Simulation summary

monoclinic FO3TeY in P21/m, #11 | r²SCAN shifted to the HSE06 gap | n∞ 1.76 | high-frequency dielectric constant 3.11 | refractive index n (λ = 589 nm) 1.80 | optical birefringence (λ → ∞) 0.171 | optical birefringence at 589 nm 0.187 | constringence 34
tetragonal CoMg30O32Y in P4/mmm, #123 | r²SCAN+U shifted to the HSE06 gap | n∞ 1.75 | high-frequency dielectric constant 3.05 | refractive index n (λ = 589 nm) 1.77 | optical birefringence (λ → ∞) 0.002 | optical birefringence at 589 nm 0.002 | direct-transition absorption onset at α = 1 × 10⁴ cm⁻¹ 3.87 eV
monoclinic Ba2O7Ta2 in C2/m, #12 | r²SCAN shifted to the HSE06 gap | n∞ 1.75 | high-frequency dielectric constant 3.06 | refractive index n (λ = 589 nm) 1.78 | optical birefringence (λ → ∞) 0.057 | optical birefringence at 589 nm 0.060 | constringence 43
tetragonal Al5LiSe8 in P-42m, #111 | r²SCAN+rVV10 shifted to the HSE06 gap | n∞ 2.31 | high-frequency dielectric constant 5.35 | refractive index n (λ = 589 nm) 2.42 | optical birefringence (λ → ∞) 0.005 | optical birefringence at 589 nm 0.004 | constringence 17